ordered ReSe1.5Te0.5 (P3m1, #156) was studied in r²SCAN+rVV10, where its net magnetic moment μ equals 0.1 Bohr magnetons per atom.